Crystal  Symmetry  Case  Method  Remark  Result
B2FeNb2  Immm  -  r²SCAN  -  mean imaginary part of the interband dielectric function from 800 to 2500 nm 38
HfIr2Rh  P4/mmm  -  r²SCAN  -  wavelength of the dip in R(λ) 480 nm; dip reflectivity R_dip 42 %
BPt  I4/mmm  -  r²SCAN  metallic, and in good metals electrons carry most of the heat  electronic heat conductivity λe at room temperature by the Wiedemann–Franz–Lorenz law 84 W/(m·K); B/G 2.64; speed of longitudinal sound waves 4.93 km s⁻¹; vt 2.47 km s⁻¹; mean sound velocity vm 2.77 km s⁻¹; Debye temperature 345 K; κL,min 0.96 W/(m·K)
Au2BiNa4Sb  Amm2  121Sb Mössbauer spectrum  r²SCAN+rVV10  -  Sb IS vs. InSb 0.75 mm/s; eQV_zz(Sb) 6.27 mm/s; Sb-site Vzz -14.3 ×10²¹ V/m²; ηQ(Sb) 0.28
Sr3Mn4Ge4  I-43m  -  r²SCAN  metallic, and in good metals electrons carry most of the heat  B/G 1.48; speed of longitudinal sound waves 4.38 km s⁻¹; vt 2.61 km s⁻¹; mean sound velocity vm 2.89 km s⁻¹; Debye temperature 304 K; κL,min 0.67 W/(m·K)
Fe7Mn  I4/mmm  -  r²SCAN  -  bulk modulus B0 158 GPa
GeV7  Pm-3  -  r²SCAN  -  mean atomic volume 13.3 Å^3/atom
Cl6CsMgY  P312  -  r²SCAN+rVV10  -  E_above_hull 40 meV per atom; cohesive energy 4.13 eV/atom; crystallographic density Dx 2.57 g/cm^3
Fe3Cm(BO3)4  R32  -  r²SCAN+U  -  effective hole mass parallel to the ab plane 4.2 m₀; hole effective mass along the c axis 4.8 m₀
AgRhZn2  P4/mmm  -  r²SCAN  -  Rh-site Vzz 1.80 ×10²¹ V/m²; ηQ(Rh) 0.00; Ag-site Vzz 11.2 ×10²¹ V/m²; ηQ(Ag) 0.00; Zn-site Vzz 4.60 ×10²¹ V/m²; ηQ(Zn) 0.01
Au4Ba2SbSn3  P-4m2  -  r²SCAN  -  calculated E_gap 0.00 eV
AgBr8CsGa2  P-3  -  r²SCAN+rVV10  -  energy separation ΔE to the next valence band 0.00 eV
ordered FeSb1.5As0.5  Pm  -  r²SCAN  -  Fe 3d electron count per atom (filled states) 6.9; mean energy of the filled iron 3d states measured from the Fermi level -2.12 eV; Sb 5s electron count per atom (filled states) 1.7; mean energy of the filled antimony 5s states measured from the Fermi level -9.38 eV; Sb 5p electron count per atom (filled states) 3.3; mean energy of the filled antimony 5p states measured from the Fermi level -3.24 eV
ordered Hg0.5Zn0.5Se  Pna2_1  -  r²SCAN+rVV10  -  bulk modulus B0 60 GPa
Ag3ZrBr7  Cm  -  r²SCAN+rVV10 shifted to the HSE06 gap  -  energy at which direct absorption first reaches 1 per micrometre 3.19 eV; calculated optical absorption onset relative to Eg 0.23 eV; energy at which direct absorption first reaches 10 per micrometre 3.61 eV; direct optical absorption coefficient α at λ = 589 nm 0.00 per μm; ideal PCE at 0.5 μm absorber thickness (direct transitions only) 3.0 %
Na2CaHf3O8  R3m  -  r²SCAN shifted to the HSE06 gap  -  refractive index extrapolated to infinite wavelength 1.84; high-frequency dielectric constant 3.37; refractive index n (λ = 589 nm) 1.86; static electronic birefringence 0.112; birefringence Δn at 589 nm 0.120; Abbe number 42